Within GGA-PBE, La₂Fe₂Zn₃Pb (space group Cmcm, No. 63) is found to have a formation energy from the elements of -0.15 eV per atom.